Cl at the F position (ClF) (site 3 of 4) in chromium pentafluoride (Pbcm) (1-in-20 replacement) was studied in rVV10, where its net spin moment of the cell equals 4 μB and its largest spin moment on one atom equals 0.860 μB.

S at the Cl position (SCl) (site 2 of 2) in Na2CaPbCl6 (R3) (1-in-18 replacement) was studied in DFT (PBEsol), where its net spin moment of the cell equals 1 μB and its largest spin moment on one atom equals 0.449 μB.

Within DFT (r2SCAN), In at the Sr position (InSr) in Sr3ScRhO6 (R-3c) (1-in-12 replacement) is found to have a net spin moment of the cell of 1 μB and a largest spin moment on one atom of 0.209 μB.

Bi at the Se position (BiSe) in InGa3Te3Se (P3m1) (1-in-4 replacement) was studied in rev-vdW-DF2 (remark: doubtful), where its net spin moment of the cell equals 0.492 μB and its largest spin moment on one atom equals 0.034 μB.

The neutral Te vacancy (VTe) in CsLaTe2 (P6_3/mmc) (32 atoms/cell) was studied in MGGAC (remark: doubtful: the moment doesn't fit the electron count, so bands are partly filled on this k-mesh), where its net spin moment of the cell equals 1.49 μB and its largest spin moment on one atom equals 0.107 μB.

Within hybrid DFT (HSE06), the neutral Ga vacancy (VGa) in Mn6FeGaN2 (Fm-3m) (40 atoms/cell) is found to have a net spin moment of the cell of 99.98 μB and a largest spin moment on one atom of 3.539 μB.

Within HLE17, Ge at the N position (GeN) in chalcopyrite-type CuPN2 (5% Ge-doped) is found to have a net spin moment of the cell of 1.015 μB and a largest spin moment on one atom of 0.240 μB.

Sn at the Bi position (SnBi) (site 2 of 2) in CaBi2ZrO6 (R3) (1-in-8 replacement) was studied in DFT (PBEsol), where its net spin moment of the cell equals 1 μB and its largest spin moment on one atom equals 0.192 μB.

Within PBEsol+SOC, Ag substituting for Mg (site 2 of 2) in Mg2ZnWO6 (R3) (1 in 8) is found to have a net spin moment of the cell of 0.992 μB, a largest spin moment on one atom of 0.392 μB and a largest orbital moment on one atom, in size of 0.076 μB.

Neutral interstitial La (La_i) in La3CuO6 (Cmc2_1) (40 atoms/cell) was studied in DFT (r2SCAN) (remark: doubtful: two programs disagree under PBEsol), where its net spin moment of the cell equals 5 μB.

Re substituting for Sb in rhombohedral Sb2Te3 (R-3m) (1 in 14) was studied in DFT (r2SCAN), where its net spin moment of the cell equals 1.926 μB and its largest spin moment on one atom equals 1.222 μB.

Within DD-RSH-CAM, Ir at the Cu position (Ir_Cu) in ilmenite-type CuVO3 (R-3) (1-in-8 replacement) is found to have a net spin moment of the cell of 2 μB and a largest spin moment on one atom of 0.897 μB.